## MnFe$_3$ (Pm$\bar{3}$m)
r2SCAN+rVV10 results
V/N: 12.7 Å3/atom